formula  system  theory  remark  energy of the substitutional C above the most stable state of C there [eV]  energy of the interstitial C above the most stable state of C there [eV]
C diffusion along the coincidence interface of Ir(111) with Al-terminated α-Al2O3(0001)  matched at 3:1 surface cells, rotated by 30°, Al2O3 strained by -1.1% and -1.1%  DFT-PBEsol  the same calculation in r2SCAN missed its lab check; an idealized interface; the cell's two interfaces act on each other across the thin layer  0.24  0.00